First-principles data

* ruthenium palladium nickel germanide (RuPd₂NiGe₂) (#137), (100) surface plane, 7.3 Å film: r²SCAN surface energy 1.57 J/m²
* gold tin antimonide (Au₂SnSb) (#166), (11-20) surface plane, 4.1 Å film: r²SCAN+SOC (remark: doubtful: it includes the strain energy of another functional's geometry) surface energy 0.65 J/m²
* Sc2Pd2Ga (Immm), (100) surface, 8.5 Å film: r²SCAN+SOC (remark: doubtful: it includes the strain energy of another functional's geometry) surface energy 1.55 J/m²
* Mo₆Ni₇ intermetallic (#166), (10-11) surface plane, 8.0 Å film: PET-OMat-S (machine-learned potential) surface energy 2.70 J/m²
* LaSc₅Zn₄ intermetallic (#123), (101) surface plane, 13.1 Å film: r²SCAN+SOC (remark: doubtful: it includes the strain energy of another functional's geometry) surface energy 1.43 J/m²
* Mg5Zn (P4/mmm), (110) surface, 8.9 Å film: r²SCAN surface energy 0.78 J/m²
* Hf2TaMoSi2 (Pmc21), (110) surface, 9.7 Å film: vdW-DF-cx (remark: doubtful: it includes the strain energy of another functional's geometry) surface energy 3.26 J/m²
* PtNi3 (R-3m), (11-20) surface, 7.8 Å film: BEEF-vdW (remark: doubtful: it includes the strain energy of another functional's geometry) surface energy 1.95 J/m²
* PtNi₂Cu₃ intermetallic (#187), (11-20) surface plane, 3.9 Å film: PBEsol surface energy 2.18 J/m²
* Ca4Sn2N (I41/amd), (001) surface, 21.5 Å film: LDA (remark: doubtful: it includes the strain energy of another functional's geometry) surface energy 0.71 J/m²
* zirconium nickel boride (ZrNi₅B₂) (#71), (100) surface plane, 8.4 Å film: r²SCAN surface energy 2.64 J/m²
* Mn2 O6 Sb1 V1 (#14), (010) surface plane, 5.4 Å film: HSE06 (remark: not the ground state) surface energy 0.65 J/m²
* Au₂Al intermetallic (#36), (010) surface plane, 8.9 Å film: r²SCAN surface energy 1.19 J/m²
* Sc4Ru3Si (P4/mmm), (110) surface, 9.1 Å film: SevenNet-l3i5 (machine-learned potential) surface energy 1.28 J/m²
* CaSiN₂ (calcium silicon nitride) (#122), (110) surface plane, 7.4 Å film: HSEsol (remark: doubtful: it includes the strain energy of another functional's geometry) surface energy 1.66 J/m²
* Hf₂TaRu intermetallic (#123), (110) surface plane, 9.1 Å film: PBEsol surface energy 2.18 J/m²
* lutetium gold silicide (LuAuSi) (#187), (11-20) surface plane, 6.4 Å film: BEEF-vdW (remark: doubtful: it includes the strain energy of another functional's geometry) surface energy 1.26 J/m²
* Fe1 P1 Te1 (#14), (001) surface plane, 11.0 Å film: PBEsol surface energy 1.26 J/m²
* Rb2NiBr4Cl2 (I4/mmm), (101) surface, 17.3 Å film: PBEsol surface energy 0.09 J/m²
* hafnium oxide (Hf₄O) (#43), (110) surface plane, 14.9 Å film: SOGGA (remark: doubtful: it includes the strain energy of another functional's geometry) surface energy 2.42 J/m²
* Pt₂Cu intermetallic (#139), (001) surface plane, 16.7 Å film: r²SCAN+SOC surface energy 2.03 J/m²
* In1 N1 O1 Zn1 (#29), (100) surface plane, 11.7 Å film: r²SCAN surface energy 1.24 J/m²
* CaZn₂GaAl intermetallic (#44), (100) surface plane, 12.2 Å film: r²SCAN surface energy 1.14 J/m²
* AuSn intermetallic (#62), (110) surface plane, 9.9 Å film: WC (remark: doubtful: it includes the strain energy of another functional's geometry) surface energy 0.64 J/m²
* PtCu₂ intermetallic (#164), (11-20) surface plane, 8.0 Å film: MEAM (force field) surface energy 1.75 J/m²
* NiIn2 (Fddd), (010) surface, 11.7 Å film: HSE06 (remark: doubtful: it includes the strain energy of another functional's geometry) surface energy 0.78 J/m²
* strontium calcium sulfide (SrCa₄S₅) (#12), (100) surface plane, 11.6 Å film: r²SCAN surface energy 1.32 J/m²
* SrPd₂In intermetallic (#166), (10-10) surface plane, 8.0 Å film: HSE06 (remark: doubtful: it includes the strain energy of another functional's geometry) surface energy 0.91 J/m²
* Nb₅Mo₄Ru intermetallic (#123), (110) surface plane, 9.0 Å film: SevenNet-l3i5 (machine-learned potential) surface energy 2.17 J/m²
* CaPt₂In intermetallic (#194), (10-10) surface plane, 7.9 Å film: r²SCAN+SOC surface energy 1.31 J/m²
* VRh₂ intermetallic (#62), (100) surface plane, 10.3 Å film: r²SCAN+SOC (remark: doubtful: it includes the strain energy of another functional's geometry) surface energy 2.70 J/m²
* Ce2 H1 Li1 O3 (#71), (100) surface plane, 3.4 Å film: PBEsol surface energy 0.92 J/m²